Within r²SCAN+D3(BJ), an atomically thin sheet of α-diantimony tritelluride (2 layers) (remark: doubtful) is found to have a m_h* (harmonic average over directions) of 4.728 m_0.

ordered NaPt2Se1.5S1.5 (Cm) was studied in GGA-PBE (remark: doubtful), where its m_h* (harmonic average over directions) equals 1.074 m_0.

ordered Al0.5InGa0.5O3 (R3) was studied in GGA-PBE, where its m_h* (harmonic average over directions) equals 1.759 m_0 and its In3GaO6–Al3GaO6 mixing energy (R3 endmembers as reference) equals 27.62 meV/atom.

Ag2SbPS6 (Cm) was studied in PBE+D3(BJ), where its m_h* (harmonic average over directions) equals 0.833 m_0.

Cs2PdCl6 (cesium hexachloropalladate) (Fm-3m) was studied in GGA-PBEsol (remark: doubtful), where its m_h* (harmonic average over directions) equals 1.911 m_0.

Within r²SCAN+rVV10, GeH (P-3m1) is found to have a m_h* (harmonic average over directions) of 0.134 m_0.

ordered Sn0.5Si0.5O2 (Pmn2_1) was studied in mBJ, where its m_h* (harmonic average over directions) equals 1.984 m_0.

Within PBE+D3(BJ), an atomically thin sheet of ordered Sb2S1.5Se1.5 (Pmn2_1) (1 layer) is found to have a m_h* (harmonic average over directions) of 0.405 m_0.

Within DFT-LDA, Bi4SeS3I4 (Pm) is found to have a m_h* (harmonic average over directions) of 0.518 m_0, a Hill shear modulus of 11.90 GPa, a VRH Young's modulus of 31.06 GPa, a frequency of the highest optical mode at Γ in the computed cell of 283.6 1/cm, a Poisson's ratio (Voigt–Reuss–Hill average) of 0.305 and a speed of sound (longitudinal, polycrystalline) of 2.444 km s⁻¹.

Within mBJ, In4GaAlN6 (Cm) is found to have a m_h* (harmonic average over directions) of 0.505 m_0.

InAlO3 (Cm) was studied in PW91 (remark: doubtful), where its m_h* (harmonic average over directions) equals 2.946 m_0.

A sheet of In2SeS (R3m) (1 layer) was studied in PBE+D3(BJ), where its m_h* (harmonic average over directions) equals 3.999 m_0.